gaseous TiH2 / PBE0-D3(BJ) / energy of the broken-symmetry singlet relative to the triplet: 38.3 kJ mol⁻¹
elementary step SiHN(C(CH3)(NCH3))(CH3)* → SiH* + Me-amd* over Si-terminated RhSi(011) (structure type MnP, b < a < c setting), Me-amd: N,N'-dimethylacetamidinate / RPBE//rev-vdW-DF2 (remark: the saddle has no imaginary mode on a rigid slab) / intrinsic activation energy of the surface step, from the adsorbed reactant: 0.72 eV
HfHF + F⁺ + 2e⁻ channel in the electron ionization of gas-phase HfHF2 / CCSD(T)//ωB97X-D3(BJ) (remark: not checked against measurements) / 0 K thermochemical limit for the reaction: 24.29 eV
second transition state in the aqueous cleavage of the Si-N bond of SiH(NH2)2-NHSiH3 (a cluster model of hydrogen-rich nitride or polysilazane) by acid hydrolysis with H3O⁺, 3 further explicit waters, etchant at 1 mol/L, associative path; at this point: H transfer / ωB97M-V/SMD//B3LYP-D4 / WBI of the Si–N bond to the leaving group: 0.77 / partial charge on the central Si from IAO population analysis: 1.51 e / partial charge on the leaving nitrogen from intrinsic atomic orbital analysis: -1.18 e
gaseous Hf(O)H, name: hydridooxohafnium / B2GP-PLYP-D3(BJ)//ωB97X-D3(BJ) (remark: not checked against measurements) / IP_vert: 7.40 eV / adiabatic ionisation potential (AIP) for forming the rearranged cation: 7.47 eV / EA_vert: 1.37 eV / adiabatic electron affinity: 1.42 eV / VDE (anion): 1.46 eV
the reaction Al(N(CH3)2)2Br* → Al(N(CH3)2)2* + Br* on Al-terminated Al3Ti(110) / rev-vdW-DF2 (remark: this method puts whole depositions too far uphill) / reaction energy for separately adsorbed reactants and products: 0.24 eV
Pca2₁ ZrO2 with 6.25% Ti on the cation sites, (111) film, -3% biaxial strain, Zr30Ti2O64 SQS cell, homogeneous polarization switching with polar and spacer layers interchanged / r2SCAN (remark: the same calculation in r2SCAN+rVV10 missed its lab check; real films switch at far lower fields) / E_c,int from the path's maximum slope, forward direction: 9.7 MV/cm / homogeneous-switching coercive field from the path's steepest slope, backward: 9.8 MV/cm
gaseous SnH3(OMe) / PBE0-D3(BJ) / shortest Sn–H bond distance between the central atom and a ligand: 1.700 Å / maximum centre–ligand Sn–H bond distance: 1.711 Å / r(Sn-O) between the central atom and the ligand: 1.970 Å / IAO atomic charge at the Sn centre: 0.95 e / QTAIM charge on the central Sn: 1.67 e